the study of adsorption in HSE06+D4 (starting from r2SCAN's structures) run on Cu2NiO3 [Pmmn], (021) surface, slab: large finished: adsorption energy of H by HSE06+D4 = -1.208 eV
the study of adsorption in HSE06+D4 (starting from r2SCAN's structures) run on Nb4N5(0 0 1) surface [I4/m, no. 87] finished: adsorption energy of H by HSE06+D4 = -0.16 eV
the study of adsorption in HSE06+D4 (starting from r2SCAN's structures) run on Pt2ZrCaAs2(0001) surface [P63/mmc, no. 194] finished: adsorption energy of H by HSE06+D4 = -0.33 eV, adsorption energy of S by HSE06+D4 = -1.68 eV, adsorption energy of H less that of S by HSE06+D4 = 1.34 eV
the study of adsorption in HSE06+D4 (starting from r2SCAN's structures) run on In4Sc2O9(01-12) surface [P-3c1, no. 165] finished: adsorption energy of H by HSE06+D4 = -0.001 eV
the study of adsorption in HSE06+D4 (starting from r2SCAN's structures) run on Ag17Cu23(0 0 1) surface [P1, no. 1] (remark: on one of two sides that nearly tie) finished: adsorption energy of H by HSE06+D4 = -0.31 eV, adsorption energy of H less that of S by HSE06+D4 = 1.19 eV
the study of adsorption in HSE06+D4 (starting from r2SCAN's structures) run on CoMgGe2O6(1 1 0) surface [C2/c, no. 15] finished: adsorption energy of H by HSE06+D4 = 0.89 eV
the study of adsorption in HSE06+D4 (starting from r2SCAN+rVV10's structures) run on YSbSe3(0 0 1) surface [P21/m, no. 11] finished: adsorption energy of H by HSE06+D4 = 1.26 eV
the study of adsorption in HSE06+D4 (starting from r2SCAN's structures) run on Ti3SiN(1 3 0) surface [Cmcm, no. 63] finished: adsorption energy of H by HSE06+D4 = -1.61 eV
the study of adsorption in HSE06+D4 (starting from r2SCAN's structures) run on SnTa6Sb(2 1 1) surface [Pm-3, no. 200] finished: adsorption energy of H by HSE06+D4 = -1.08 eV, adsorption energy of OH by HSE06+D4 = -1.83 eV, adsorption energy of H less that of OH by HSE06+D4 = 0.74 eV
the study of adsorption in HSE06+D4 (starting from r2SCAN's structures) run on InAsTe3(0 0 1) surface [P21/m, no. 11] (remark: at this coverage) finished: adsorption energy of H by HSE06+D4 = 0.81 eV
the study of adsorption in HSE06+D4 (starting from r2SCAN's structures) run on Ni2Hf2Si3(0 1 0) surface [Cmcm, no. 63] finished: adsorption energy of H by HSE06+D4 = -0.04 eV, adsorption energy of S by HSE06+D4 = -2.04 eV, adsorption energy of H less that of S by HSE06+D4 = 2.00 eV
the study of adsorption in HSE06+D4 (starting from r2SCAN's structures) run on Hf4CN3(01-18) surface [R-3m, no. 166] finished: adsorption energy of H by HSE06+D4 = -0.63 eV
the study of adsorption in HSE06+D4 (starting from r2SCAN's structures) run on CsCl-type AuMg(1 1 0) surface finished: adsorption energy of H by HSE06+D4 = 0.02 eV, adsorption energy of CO by HSE06+D4 = -0.41 eV, adsorption energy of H less that of CO by HSE06+D4 = 0.43 eV
the study of adsorption in HSE06+D4 (starting from r2SCAN's structures) run on CdAg2SiSe2S2(1 0 0) surface [C2, no. 5] finished: adsorption energy of H by HSE06+D4 = 1.66 eV
the study of adsorption in HSE06+D4 (starting from r2SCAN's structures) run on CuZrGe(2 1 0) surface [Pnma, no. 62] finished: adsorption energy of H by HSE06+D4 = -0.78 eV, adsorption energy of OH by HSE06+D4 = -1.46 eV, adsorption energy of H less that of OH by HSE06+D4 = 0.68 eV
the study of adsorption in HSE06+D4 (starting from r2SCAN's structures) run on cubic Laves phase Mo2Zr(3 1 1) surface finished: adsorption energy of H by HSE06+D4 = -1.17 eV, adsorption energy of Cl by HSE06+D4 = -2.99 eV, adsorption energy of H less that of Cl by HSE06+D4 = 1.82 eV